Crystal  Space group  Case  Method  Density of states within about 0.2 eV of the Fermi energy [states/eV per atom]
orthorhombic Hf2Au8Zn  Immm, #71  (001) face, 19.0 Å film  r²SCAN  0.363
rhombohedral ScMoO2  R-3m, #166  (11-20) face, 7.6 Å film  r²SCAN  0.283